Calculated properties

DD-PBE0 on HSE06 geometries run on MgO, magnesium–oxygen divacancy, spin-1/2 center with net charge -1 and nearly C4v symmetry finished: total magnesium spin population = 0.76 electrons, total oxygen spin population = 0.24 electrons